DFT results

B interstitial within a freestanding 1T-PtSe2 monolayer | r2SCAN+rVV10+SOC (remark: such values missed their lab check) | (1+/0) charge transition level above the VBM: 0.05 eV | (1+/0) charge transition level below the CBM: 1.34 eV | ε(+1/0) vs. vacuum: -5.70 eV | (0/1-) charge transition level above the VBM: 1.06 eV | (0/1-) charge transition level below the CBM: 0.34 eV | ε(0/-1) vs. vacuum: -4.69 eV
rupture of the Si–Si bond in SiH2(OH)-SiH3 (a cluster representing silicon) by hydrolysis in aqueous medium with H3PO4 as promoter, plus 3 explicit H2O, etchant conc. 1 M, proceeding associatively on a path other than the lowest found | r2SCAN-D4/SMD//B3LYP-D4 (remark: this method missed its lab check) | ΔG‡ at 25 °C (maximum rise in G from the reactants or any prior minimum): 116.2 kJ mol⁻¹
solution-phase Si-Si bond oxidation of SiH(SiH3)2-SiH3 (Si cluster model, oxidizer: H2O2, solvent: water), 1 extra explicit H2O, etchant concentration 1 mol/L, multi-step oxidative route | B3LYP-D4/C-PCM (remark: this method missed its lab check) | increase in Gibbs energy at 25 °C across the pair of points setting the barrier in ωB97M-V: 147.3 kJ mol⁻¹
ZrSi2 (Cmcm), Sb migration by the vacancy mechanism, on Si's site, paired with a vacancy of Si, axes c < a < b | r2SCAN (remark: this method missed its lab check) | activation energy of diffusion at a fixed vacancy concentration: 0.84 eV
*SiH3SiH2SiH2 decomposition to *SiH2SiH2 + *SiH3 over the Ni/Si-terminated (010) facet of NiSi (lattice constants b < a < c) | harmonic transition-state theory on r2SCAN+rVV10//rev-vdW-DF2 (remark: the same calculation in rev-vdW-DF2 missed its lab check on barriers; a pose with a barely broken bond is lower) | log10 kb (s⁻¹ per site, unit coverages) at 300 °C: 4.2
α-quartz SiO2(0001), geminal silanol density 9.7 nm⁻², band of the Si-O stretch of O bonded to Hf and Si (mixed with the Hf-O stretch of O bonded to Hf and Si; one mode per cell) at the reacting site after the step O-H* + HfCl4 → O-HfCl3* + HCl, in-plane cell area of 1.4 nm² | rev-vdW-DF2 (remark: the product may have lower forms) | mean bond length ⟨r⟩ of the stretching bonds: 1.621 Å
octafluorocyclobutane adsorbed on Si(111), with one Cl on each top Si atom, undissociated, 0.87 molecules/nm² | r2SCAN+rVV10 | shortest non-bonded adsorbate F to surface Cl distance: 3.22 Å
periodic bulk crystal of ZnCl2 (Pna21), etch reaction ZnCl2(s) + PEt3(g) → ZnCl2(PEt3)(g) | rev-vdW-DF2//r2SCAN+rVV10 (remark: only r2SCAN+rVV10 has a lab check's verdict) | ΔE_rxn per atom removed (overall reaction): 0.21 eV
Al3Sc (Pm-3m), random distribution of Cl on the Al sublattice, defect-to-lattice-site ratio 2.9:100, corresponding to 4% of the aluminum positions | PBEsol | N(EF): 0.36 states/(eV atom)
Rh_i in amorphous In2O3, cell average, taking the minimum-energy configuration from each cell | DD-PBE0 on r2SCAN geometries (remark: not checked against measurements; a learned potential made the glass; charge or spin leaves the guest in some cells; an electronic state is unsure; a charge between them is left out, as it didn't stay on the guest) | (3+/1-) charge transition level above the VBM: 2.50 eV
Ga-Zn-O in the amorphous phase (Ga:Zn at. ratio 1:5), O atom (neighbours Ga at 1.87 Å (which has 4 O), Zn at 1.96 Å (4 O), Zn at 1.99 Å (4 O), Ga at 2.21 Å (5 O)), non-defective cell, melt-quench realization 6, spectrum broadened by 1 eV, photon energies calibrated using the experimental ZnO peak | r2SCAN with half a core hole (remark: such values missed their lab check; a learned potential made the glass) | O K-edge absorption threshold (taken at a cross-section of 0.25 Mb): 532.27 eV | center of gravity of the O K-edge absorption from 528 to 548 eV: 538.91 eV | energy of the 1st of 3 peaks in the oxygen K-edge X-ray absorption spectrum: 537.0 eV | absorption peak position E_peak at the O K edge (peak 2 of 3): 540.5 eV | hν at O K-edge XAS peak 3 of 3: 545.9 eV
adsorbate-free InP(110), reaction Ti(NMe2)4 → Ti(NMe2)3* + NMe2* (dissociative adsorption), A = 1.47 nm² per surface cell | ωB97M-V//r2SCAN+rVV10 (remark: r2SCAN+rVV10 missed its lab check on barriers; a higher saddle may lie on the way; the saddle covers only a later part of the step; the saddle covers only part of the step; the saddle may be that of another motion) | activation energy of the reverse reaction: 0.07 eV
Si substituting for Al near the a-Al2O3/a-InGaZnO4 interface, 0.9 Å into the amorphous Al2O3 from interface 1, at a site bonded to 4 O, Fermi level at the VBM of amorphous InGaZnO4, against Si and fcc Al | r2SCAN (remark: one site in one model; not checked against measurements) | defect formation energy E_f for q = +1: -0.63 eV
aqueous cleavage of the Si-O bond of Si-OH at a corner of the cage Si4O6, whose other corners bear H (a cluster model of SiO2) by OH⁻, plus 3 explicit H2O, etchant conc. 1 M, proceeding associatively on a path other than the lowest found | PBE0-D3(BJ)/SMD//B3LYP-D4 (remark: this method missed its lab check) | ΔG‡ at 25 °C (maximum rise in G from the reactants or any prior minimum): 64.3 kJ mol⁻¹
4H-SiC, Be at the Si position neighboring S at the C position, 4H polytype, charge +1, spin 1/2, on the hexagonal site of Si and the quasi-cubic site of C, about C1 symmetry, nucleus: Si with 4 C at 1.87 to 1.89 Å, 1.87 Å from the atom with the most spin, the higher in isotropic coupling's size of 2 such | HSE06 (remark: the isotropic part lacks core polarization) | ²⁹Si principal hyperfine coupling constant (smallest in magnitude): 24.2 MHz | middle principal silicon-29 HFC value by magnitude: 25.8 MHz | ²⁹Si principal hyperfine coupling constant of largest magnitude: 27.4 MHz
the reaction MoCp2Cl2* → MoCpCl2* + (Cp)* on Mo(110) precovered with 6.8 Cl per nm², 1.75 nm² cell | RPBE//rev-vdW-DF2 (remark: an adsorbed state may be short-lived; the path may rise further; only an estimate, as no saddle converged; the reactant is unbound in this method, so this means little) | transition-state energy relative to the adsorbed reactant: 1.77 eV
HfC (Fm-3m), Ca diffusion by exchange with a vacancy, substitutional on the Hf site, paired with V_Hf | optB86b-vdW on r2SCAN geometries (remark: not checked against measurements; an upper bound; a lower path may be missing; activation energies built on it missed their lab check) | 3D migration barrier: 5.01 eV | highest transition-state energy among the impurity hops, referenced to the ground-state impurity–vacancy complex: 4.18 eV
the reaction Ta(CH3OH)(CH3O)3N* → Ta(CH3O)3N* + CH3OH* on N-terminated ε-TaN(10-11) | optB88-vdW//rev-vdW-DF2 (remark: the same calculation in rev-vdW-DF2 missed its lab check) | transition-state energy relative to the adsorbed reactant: 0.30 eV
bare Al(111), B atom (in B2H5; bonded to 3 H and B, and to Al of the surface) of the adsorbed product of the step B2H6 → H* + B2H5* (B2H6 dissociates at its B-H bond), coverage 0.91 per nm² | r2SCAN ΔSCF on r2SCAN+rVV10 geometries (remark: its lab check passed, but had no case like this; the product may have lower forms) | EB(B 1s) (EF = 0, calibrated to one experimental line): 189.12 eV
ScAl (Pm-3m), W migration by the vacancy mechanism, on Al's site, paired with a vacancy of Al | PBEsol on r2SCAN geometries (remark: the same calculation in r2SCAN missed its lab check; the whole cell distorts, so it may depend on the cell's size; an upper bound) | activation energy of diffusion at a fixed vacancy concentration: 2.98 eV
B_i at the Σ3 (112)[1-10] symmetric tilt GB of fluorite-structured CoSi2, most stable site, solute coverage of 1 atom per 1.04 nm² | r2SCAN | Bader charge of the B solute: -1.41 e
otherwise clean Si0.5Ge0.5(001)-(2×1) coherently strained to Si (−2.0% strain), reaction PCl2* → PCl* + Cl* (decomposition of an adsorbed fragment; the group's Cl moves to a surface Si atom that is two bonds from its site, and its P atom bonds to a surface Si atom that is bonded to its site) at the two atoms of one dimer (Si-PCl2 and Si-Cl), A = 2.36 nm² per surface cell | r2SCAN+rVV10 (remark: a state with two lone dangling bonds may have a lower, spin-polarized form; its electronic state is in doubt; one random arrangement of the alloy; other bonds change too) | zero-point vibrational energy (ZPVE) correction to the reaction energy: 0.01 eV
reaction Ti(N(CH3)2)2Cl2* → Ti(CH3NCH2)(N(CH3)2)Cl2* + H* on Al-terminated γ-TiAl(110) precovered with 3.7 N(CH3)2 per nm², in-plane cell area 1.37 nm² | RPBE//rev-vdW-DF2 (remark: may include the slab's own magnetism; the program warned about an electronic state; no saddle was found on the path; the reactant is unbound in this method, so this means little) | Ea along the proposed path (from the adsorbed reactant): 1.63 eV
the reaction Co(CH2CHCH2)(CO)3* → Co(CH2CHCH2)(CO)2* + CO* on Co/Si-terminated CoSi(100) precovered with 15.4 H per nm², 1.56 nm² cell | harmonic transition-state theory on rev-vdW-DF2 (remark: this method missed its lab check on clean surfaces' barriers; an adsorbed state may be short-lived; may be too fast, as any rise to the separated fragments isn't counted) | log10 of the rate constant of the forward reaction in s⁻¹ at 200 °C: 8.8 | log10 of the rate constant of the forward reaction in s⁻¹ at 300 °C: 9.7 | log10 of the rate constant of the forward reaction in s⁻¹ at 400 °C: 10.3
Si_Hf–V_O complex at the 180° (010) domain wall in orthorhombic Pca2_1 HfO2, tetragonal mode preserved across the wall, polar layers in registry, charge state 0, defect pair at (0, 0, 0) and (0.25, -0.25, 0.25) in the nonpolar parent cell, 3-fold coordinated O site, one pair per 53 Å² of wall, wall motion with O remaining inside its cation tetrahedron | r2SCAN+rVV10 (remark: not checked against measurements; the defect partly reverses its neighbours; the wall slides freely from some places; only estimated from the clean wall's barrier) | overall DW propagation barrier across the defect site (easier direction): 1.243 eV | overall energy barrier for the domain wall to pass the defect, harder direction: 1.536 eV
polar orthorhombic HfO2 (Pca2_1), Sc at the Hf position neighboring Si at the Hf position, lowest-energy configuration for each charge state | DD-r2SCAN (remark: the supercell may bias an open shell's anisotropy; not checked against measurements) | rate of change of the formation energy with equibiaxial tensile strain in (001), charge -2, Fermi level at the top of the valence band: -100 meV/% | strain sensitivity of the charged-state formation energy at the VBM, q = -2, uniaxial tensile stress along [100], signed per unit tensile strain: 13 meV/%
one He atom on free-standing monolayer 1H-MoS2 with a vacancy of one Mo and three of its S neighbours (cut from the upper face), in its physisorption well on the upper side | r2SCAN+rVV10 (remark: the defect has reconstructed, with an atom moved to another site) | total magnetic moment μ_tot (spin contribution): 0.00 μB
AlN, Au interstitial, q = +1 | HSE06 (remark: rough, as an atom is too loosely held to be harmonic) | spring constant for stretching between gold and the closest nitrogen atom: 22.5 eV/Å² | radial Au–N force constant kr (2nd closest neighbouring N atom): 13.1 eV/Å² | spring constant for stretching between gold and the closest aluminum atom: 14.6 eV/Å² | radial Au–Al force constant kr (2nd closest neighbouring Al atom): 9.5 eV/Å²
wurtzite GaN (P63mc), Li on Ga's site next to S on N's site, net spin 2 μB at charge +1 and 1 μB at charge 0 | DD-r2SCAN + one-dimensional multiphonon theory with HSE06 coupling (remark: from an extrapolated curve; such values missed their lab check badly, and real capture can be far faster) | hole capture cross section by direct multiphonon emission at 300 K for the defect in charge state 0: 2.4e-14 cm²
bare GaAs(110), O atom (in H2O; bonded to 2 H, and to Ga of the surface; donating an H bond to O) of reacted H2O2 (split into H2O (on Ga) and O (on As and Ga)), coverage 0.74 per nm² | r2SCAN ΔSCF on r2SCAN+rVV10 geometries (remark: not checked against measurements; other products may be lower) | O 1s core-level shift with respect to O bound to H and another O in gaseous H2O2: -2.37 eV | O 1s CLS, initial-state component, relative to O bonded to H and O in H2O2(g): 0.20 eV | screening part of the O 1s BE shift vs. the O with H and O neighbors in gaseous H2O2: -2.57 eV
sapphire (Al2O3), Co at the Al position, M_tot = 2 μ_B at q = 0, M_tot = 3 μ_B at q = -1, metastable state at q = 0 | DD-r2SCAN (remark: a lower electronic state was found) | (0/1-) charge transition level above the VBM: 3.13 eV | (0/1-) charge transition level below the CBM: 7.02 eV
N substituting for O near the a-SiO2/a-InGaZnO4 interface, depth in a-InGaZnO4 = 1.3 Å, relative to interface 1 | r2SCAN (remark: one site in one model; the glass itself may hold the carrier; includes a wider rearrangement of the stack; an unsure charge correction; its depth differs with its charge; the same calculation in HSE06 missed its lab check) | +3/+2 trap level above the valence band edge of amorphous InGaZnO4: 1.13 eV | +3/0 trap level above the valence band edge of amorphous InGaZnO4: 0.96 eV | +2/0 trap level above the valence band edge of amorphous InGaZnO4: 0.88 eV